First-principles data

[HSEsol] Sr2CaAg6, (10-10) film, thickness ≈ 7 Å, indexed as {11-20} in the underlying hexagonal cell (remark: doubtful: the k-mesh, or the interpolation on it, may be too coarse): work function Φ = 3.39 eV